Calculated properties

compound; space group; method; electron effective mass for density of states calculations [mₑ]; N_c at 300 K [cm^-3]; energy separation to the next conduction band of the same spin [eV]; energy of the opposite-spin conduction band minimum above the CBM [eV]; m_h [mₑ]; hole density-of-states effective mass [mₑ]
VYS₃; Pnma; DFT (r2SCAN); 2.1; 7.7e+19; 0.00; 0.84; 2.4; 6.3